transition-state theory on rev-vdW-DF2//r2SCAN+rVV10 (no better than guessing on published processes) gives the initial uptake of MoO2Cl2 after the inhibitor (dimethylamino)trimethylsilane (100 Pa; a layer with a one-molecule gap in each cell wherever it stays) on bare Mo(110) versus 4H-SiC(0001), with one OH on each top Si atom (precursor at 10 Pa) (remark: this method missed its lab check on sticking probabilities; first steps on ideal surfaces, not a film's selectivity; this approach missed its lab check on selectivity; uptake on Mo(110) may be too high; uptake on hydroxylated SiC is rough) a decimal log of the ratio of uptake rates on Mo(110) and on OH-terminated SiC at 250 °C of 9.8, a decimal log of the ratio of uptake rates on Mo(110) and on OH-terminated SiC at 400 °C of 9.0 and a decimal log of the ratio of uptake rates on Mo(110) and on OH-terminated SiC at 550 °C of 8.4.